{"formula": "Y2GaN3", "sg": "I4/mmm", "xc": "PBE0@PBE", "theoretical band-gap energy [eV]": 2.5}